DFT results

* InNaO6Si2 [C2/c, no. 15], absolute temperature 600 K: r²SCAN phonon frequency below which 50% of the heat is carried 82 cm⁻¹, phonon frequency below which 90% of the heat is carried 650 cm⁻¹
* CaCu2SnS4 [I-42m]: r²SCAN n (E ⊥ c) 2.639, index of refraction for c-polarized light 2.707
* NiMnCr2O6 [R3]: r²SCAN+U mean phonon frequency ⟨ω⟩ for Ni atoms 229 cm⁻¹, mean phonon frequency ⟨ω⟩ for Mn atoms 346 cm⁻¹, mean phonon frequency ⟨ω⟩ for Cr atoms 323 cm⁻¹, mean phonon frequency ⟨ω⟩ for O atoms 491 cm⁻¹
* Hf3Cu4Si2 [P-62m]: r²SCAN rms vibrational amplitude of hafnium in the c direction at 298 K 0.064 Å, √⟨u_⊥c²⟩ of Hf at 298 K 0.064 Å, rms vibrational amplitude of copper in the c direction at 298 K 0.077 Å, √⟨u_⊥c²⟩ of Cu at 298 K 0.073 Å, rms vibrational amplitude of silicon in the c direction at 298 K 0.061 Å, √⟨u_⊥c²⟩ of Si at 298 K 0.067 Å
* As2Ca2Mg2O [I4/mmm, no. 139]: r²SCAN static dielectric constant 18.2
* Ba2F4O3W [Cc, no. 9]: r²SCAN (remark: signs depend on the cell's orientation) piezoelectric stress coefficient e31 0.00 C/m2, piezoelectric stress coefficient e32 -0.09 C/m2, piezoelectric stress coefficient e33 0.49 C/m2, piezoelectric stress coefficient e35 -0.37 C/m2
* CuZnRhF6 (copper zinc rhodium fluoride) [P4_2nm, no. 102]: r²SCAN mean phonon frequency ⟨ω⟩ for Cu atoms 151 cm⁻¹, mean phonon frequency ⟨ω⟩ for Zn atoms 177 cm⁻¹, mean phonon frequency ⟨ω⟩ for Rh atoms 237 cm⁻¹, mean phonon frequency ⟨ω⟩ for F atoms 284 cm⁻¹
* Sc11Nb3O24 [P1]: r²SCAN volume per atom 11.4 Å³/atom